{"formula": "V4CN3", "sg": "Cmmm, No. 65", "case": "at the lattice parameters of Nb4CN3", "xc": "LAK", "DOS within ~0.2 eV of EF [states/eV per atom]": 0.917}
{"formula": "GaBiO2Te", "sg": "I4mm, No. 107", "case": "at the lattice parameters of ScBiO2Te", "xc": "LDA", "DOS within ~0.2 eV of EF [states/eV per atom]": 0.274}
{"formula": "PdTe2", "sg": "P-3m1, No. 164", "xc": "r2SCAN+rVV10", "DOS within ~0.2 eV of EF [states/eV per atom]": 0.462, "mean magnitude of the group velocity on the Fermi surface [10⁵ m/s]": 6.681}
{"formula": "FeCo", "sg": "Pm-3m, No. 221", "case": "at the lattice parameters of TiCo", "xc": "PBE", "remark": "doubtful", "DOS within ~0.2 eV of EF [states/eV per atom]": 0.617, "mean magnitude of the group velocity on the Fermi surface [10⁵ m/s]": 3.745, "spin polarisation in the vicinity of the Fermi level [%]": -50.08}
{"formula": "Rh", "xc": "PBE", "remark": "doubtful", "DOS within ~0.2 eV of EF [states/eV per atom]": 1.367}
{"formula": "NbAs2", "sg": "I4/mmm", "case": "on the lattice of NbSi2", "xc": "LDA", "DOS within ~0.2 eV of EF [states/eV per atom]": 0.411, "mean magnitude of the group velocity on the Fermi surface [10⁵ m/s]": 8.576}
{"formula": "ScBN2", "sg": "P-6m2, No. 187", "case": "at the lattice parameters of AlBN2", "xc": "vdW-DF-cx", "DOS within ~0.2 eV of EF [states/eV per atom]": 0.412}
{"formula": "Sc2V2GeSi", "sg": "P4mm", "xc": "PBE", "DOS within ~0.2 eV of EF [states/eV per atom]": 0.893, "spin polarisation in the vicinity of the Fermi level [%]": 6.13, "largest on-site spin moment [μB]": 0.201}
{"formula": "TlGaBi2", "sg": "P4/mmm, No. 123", "case": "at the lattice parameters of TlInBi2", "xc": "PBEsol", "DOS within ~0.2 eV of EF [states/eV per atom]": 0.545}
{"formula": "CrTiMoN3", "sg": "P3m1, No. 156", "xc": "LDA", "DOS within ~0.2 eV of EF [states/eV per atom]": 0.495, "spin polarisation in the vicinity of the Fermi level [%]": -12.81, "largest on-site spin moment [μB]": 2.219}
{"formula": "Co2NiSi6", "sg": "I4/mmm, No. 139", "case": "(110) plane strained biaxially by +1.6%", "xc": "PBEsol", "DOS within ~0.2 eV of EF [states/eV per atom]": 0.262}
{"formula": "Si3C", "sg": "R3m, No. 160", "case": "[0001] axis strained uniaxially by -3%", "xc": "PBE", "DOS within ~0.2 eV of EF [states/eV per atom]": 0.162, "mean magnitude of the group velocity on the Fermi surface [10⁵ m/s]": 5.615, "uniaxial stress σ (positive in tension) [GPa]": -8.033}
{"formula": "WVSe2Te2", "sg": "P-6m2", "xc": "rev-vdW-DF2", "DOS within ~0.2 eV of EF [states/eV per atom]": 0.338, "spin polarisation in the vicinity of the Fermi level [%]": -20.21, "largest on-site spin moment [μB]": 0.798}
{"formula": "VCo3N", "sg": "Pm-3m, No. 221", "xc": "PBEsol", "DOS within ~0.2 eV of EF [states/eV per atom]": 1.146, "spin polarisation in the vicinity of the Fermi level [%]": 36.33, "largest on-site spin moment [μB]": 1.277}
{"formula": "TaWMoN3", "sg": "P-6, No. 174", "xc": "r2SCAN", "DOS within ~0.2 eV of EF [states/eV per atom]": 0.577}
{"formula": "La2CoAlO6", "sg": "P4/mmm, No. 123", "case": "(100) plane strained biaxially by -1%", "xc": "PBE", "remark": "doubtful", "DOS within ~0.2 eV of EF [states/eV per atom]": 0.180}